{"compound": "N at the asymmetric 35.4° grain boundary (1 -4 1)/(-11 -4 5) (Σ27) in L12 Al3Sc", "system": "lowest arrangement found, 1.88 solute atoms per nm²", "method": "r²SCAN", "remark": "not checked against measurements; the solute changed the boundary's structure; a lower structure may exist", "average segregation energy per solute atom relative to the most stable site in bulk Al3Sc (negative if bound) [eV]": -1.35}